Simulation summary

At the r2SCAN level, BrGeSr (R-3m) shows a volumetric mass density of 4.260 g/cm^3, a mean nearest-neighbor separation of 2.889 angstrom, a cell length a of 4.279 angstrom, a unit cell dimension c of 35.42 angstrom and an average nearest-neighbor distance at the 4-coordinate Br site of 3.299 angstrom. At the PBEsol level, NScTi (P3m1) shows a volumetric mass density of 4.291 g/cm^3, a mean nearest-neighbor separation of 2.110 angstrom, a cell length a of 3.076 angstrom, a unit cell dimension c of 5.045 angstrom and an average nearest-neighbor distance at the 3-coordinate Ti site of 2.073 angstrom.